Calculated properties

formula & space group & system & functional & result \\
\hline
niobium iridium silicide NbIrSi & P2$_1$/m & 193Ir Mössbauer spectroscopy & r²SCAN & average isomer shift relative to Ir metal 0.11 mm/s \\
C$_{10}$H$_{12}$N$_2$O$_6$SZn & C2/c & - & r2SCAN+rVV10 & elastic constant C$_{44}$ 6.8 GPa; elastic constant C$_{55}$ 3.8 GPa; elastic constant C$_{66}$ 6.1 GPa; elastic constant C$_{15}$ -0.5 GPa; elastic constant C$_{25}$ -0.7 GPa; elastic constant C$_{35}$ -7.4 GPa \\
calcium lanthanum sulfide CaLa$_4$S$_5$ & I4/m & - & r2SCAN+rVV10 & occupation n_5d per La atom 2.1; occupation n_4f per La atom 0.2; occupied La 4f band centre relative to E$_F$ -2.72 eV; occupation n_3p per S atom 4.6; occupied S 3p band centre relative to E$_F$ -4.61 eV \\
sodium lanthanum mercury fluoride Na$_2$LaHgF$_8$ & P$\bar{1}$ & - & r²SCAN & minimum mercury–fluorine bond distance d$_{min}$ 2.08 Å; minimum sodium–fluorine bond distance d$_{min}$ 2.32 Å; minimum lanthanum–fluorine bond distance d$_{min}$ 2.35 Å \\
Ca2Fe3B5 & C2 & - & r²SCAN & electronic density of states at the Fermi level N(E$_F$) 0.22 per eV per atom \\
intermetallic YNb$_2$Ga$_4$ & I4/mmm & - & r²SCAN & average Bader volume per Y atom 15.6 Å³; average Bader volume per Nb atom 17.0 Å³; average Bader volume per Ga atom 19.0 Å³ \\
cesium rubidium europium chloride Cs$_2$RbEuCl$_6$ & R$\bar{3}$m & - & r2SCAN+rVV10 & μ_Eu 6.10 μB; μ_Cl -0.03 μB \\
AcMnO4 & I41/amd & - & r2SCAN+U & largest sphere-integrated spin magnetisation 1.54 μB \\
cesium copper iodide Cs$_3$Cu$_2$I$_5$ & Pnma & - & r2SCAN+rVV10 shifted to the HSE06 gap & optical absorption edge at 1 μm⁻¹ (direct transitions only) 4.04 eV; computed energy difference ΔE (absorption onset minus band gap) 0.19 eV; optical absorption edge at 10 μm⁻¹ (direct transitions only) 4.69 eV; direct absorption coefficient at 589 nm 0.00 per μm; ideal solar cell efficiency for a 0.5 μm thick absorber with direct absorption only 0.0 % \\
iron vanadium oxide FeVO$_3$ & P2$_1$/c & - & r2SCAN+U & θ$_{CW}$ -112 K \\
intermetallic MgCu$_2$Zn$_3$ & P6$_3$/mmc & - & r²SCAN & mean atoms-in-molecules (AIM) charge on Mg 1.60 e; mean atoms-in-molecules (AIM) charge on Cu -0.57 e; mean atoms-in-molecules (AIM) charge on Zn -0.15 e \\
Y211 & Pnma & - & r²SCAN & m$_e$* 19.00 m0 \\
Mg$_4$RbAs$_2$P & P4/mmm & - & r2SCAN+rVV10 & DOS effective mass m$_d$* of the conduction band 0.47 m0; conduction band effective density of states N$_c$ at 300 K 8.1e+18 cm⁻³; gap to the next-higher conduction band 0.53 eV; hole effective mass 0.86 m0; hole DOS effective mass 2.1 m0; hole effective density of states (Nv) at 300 K 7.9e+19 cm⁻³ \\
intermetallic Sc$_4$Ni$_2$RuGa & R$\bar{3}$m & - & r²SCAN & mean atoms-in-molecules (AIM) charge on Sc 1.49 e; mean atoms-in-molecules (AIM) charge on Ni -1.31 e; mean atoms-in-molecules (AIM) charge on Ru -1.94 e; mean atoms-in-molecules (AIM) charge on Ga -1.39 e \\
CaTaO2N & I4/mcm & - & r²SCAN & effective mass of electrons in the (001) plane 0.81 m0; electron mass parallel to the c-axis 0.19 m0 \\
intermetallic Cu$_2$HfGa & Fm$\bar{3}$m & - & r²SCAN & unscreened free-carrier plasma energy ħω_p 5.91 eV; lowest plasmon energy ħω_pl 15.58 eV; interband absorption onset energy 0.57 eV; total solar absorptance of an opaque surface 48 %; T$_{vis}$ of a 10 nm film 26 %; mean ε2 over 800–2500 nm (interband only, no Drude term) 6.7 \\